DFT results

Mn2SnGe (P21); r²SCAN; density ρ 7.40 g/cm^3; E_hull (compound itself excluded from the hull) 165 meV atom⁻¹; E_coh 3.37 eV atom⁻¹; N(EF) 0.52 per eV per atom
TbZrVO6 (P2/c); r²SCAN; density ρ 6.11 g/cm^3; E_hull (compound itself excluded from the hull) 40 meV atom⁻¹
NiCuCd2Zn2 (C2/m); r2SCAN+rVV10; density ρ 9.10 g/cm^3; E_hull (compound itself excluded from the hull) 35 meV atom⁻¹; E_coh 2.61 eV atom⁻¹; N(EF) 0.40 per eV per atom
MgBeTe2 (I-42d); r2SCAN+rVV10; density ρ 4.37 g/cm^3; E_hull (compound itself excluded from the hull) 38 meV atom⁻¹; E_coh 3.38 eV atom⁻¹
PdV2S4 (C2/m); r²SCAN; density ρ 4.82 g/cm^3; E_hull (compound itself excluded from the hull) 63 meV atom⁻¹; E_coh 4.56 eV atom⁻¹; N(EF) 0.51 per eV per atom
CsHgBi (P21/m); r²SCAN; density ρ 6.41 g/cm^3; E_coh 1.50 eV atom⁻¹
Pd2InF7 (C2221); r²SCAN; density ρ 5.43 g/cm^3; E_hull (compound itself excluded from the hull) 41 meV atom⁻¹; E_coh 3.60 eV atom⁻¹
V2O (C2/m); r²SCAN; density ρ 6.05 g/cm^3; E_hull (compound itself excluded from the hull) -1 meV atom⁻¹; E_coh 5.60 eV atom⁻¹
TiCr2In (P42/mmc); r²SCAN; density ρ 6.48 g/cm^3; E_hull (compound itself excluded from the hull) 185 meV atom⁻¹; E_coh 3.46 eV atom⁻¹; N(EF) 0.64 per eV per atom
Ru2VO4F2 (P21/c); r2SCAN+U; density ρ 6.04 g/cm^3; E_hull (compound itself excluded from the hull) 97 meV atom⁻¹
SrYO2 (Pca21); r2SCAN+rVV10; density ρ 4.16 g/cm^3; E_hull (compound itself excluded from the hull) 96 meV atom⁻¹; E_coh 6.13 eV atom⁻¹; N(EF) 0.14 per eV per atom
B3AsO6 (R3); r²SCAN; density ρ 2.88 g/cm^3; E_hull (compound itself excluded from the hull) 10 meV atom⁻¹; E_coh 6.06 eV atom⁻¹
Be7BP3 (P2221); r²SCAN; density ρ 2.25 g/cm^3; E_coh 4.12 eV atom⁻¹; N(EF) 0.01 per eV per atom
TaCo4Ge4 (P63mc); r²SCAN; density ρ 9.21 g/cm^3; E_hull (compound itself excluded from the hull) 126 meV atom⁻¹; E_coh 4.81 eV atom⁻¹; N(EF) 0.19 per eV per atom
Ti3NbAs2 (Pmm2); r²SCAN; density ρ 6.62 g/cm^3; E_coh 5.20 eV atom⁻¹; N(EF) 0.838 per eV per atom
MoO2Cl (Cm); r2SCAN+rVV10; density ρ 4.08 g/cm^3; E_hull (compound itself excluded from the hull) 156 meV atom⁻¹; E_coh 4.94 eV atom⁻¹; N(EF) 0.29 per eV per atom
TiTa2FeCoGeC3 (P4mm); PBEsol; density ρ 10.61 g/cm^3; E_hull (compound itself excluded from the hull) 27 meV atom⁻¹; N(EF) 0.50 per eV per atom
Cr2AlC MAX phase (P63/mmc); r²SCAN; density ρ 5.27 g/cm^3; E_hull (compound itself excluded from the hull) -7 meV atom⁻¹; E_coh 4.68 eV atom⁻¹; N(EF) 0.43 per eV per atom; vs lab value: density 5.24 g/cm³ (211 MAX phase)
Nb3In6Si (C2/m); r²SCAN; density ρ 7.51 g/cm^3; E_hull (compound itself excluded from the hull) 64 meV atom⁻¹; E_coh 4.03 eV atom⁻¹; N(EF) 0.45 per eV per atom
Ag2CuO(SeO3) (P-1); r2SCAN+rVV10; density ρ 6.14 g/cm^3; E_hull (compound itself excluded from the hull) 95 meV atom⁻¹; E_coh 3.62 eV atom⁻¹; N(EF) 0.11 per eV per atom
MgSnSb2 (P-42c); r2SCAN+rVV10; density ρ 4.68 g/cm^3; E_hull (compound itself excluded from the hull) 32 meV atom⁻¹; E_coh 2.88 eV atom⁻¹
CuMgMnGaO4 (I-4); r2SCAN+U; density ρ 4.70 g/cm^3
BaSc2Sn3 (C2/m); r²SCAN; density ρ 5.15 g/cm^3; E_hull (compound itself excluded from the hull) 179 meV atom⁻¹; E_coh 3.88 eV atom⁻¹; N(EF) 0.60 per eV per atom
Mn2FeGa7N10 (P-4m2); r²SCAN; density ρ 5.84 g/cm^3; E_hull (compound itself excluded from the hull) 49 meV atom⁻¹; E_coh 4.49 eV atom⁻¹; N(EF) 0.10 per eV per atom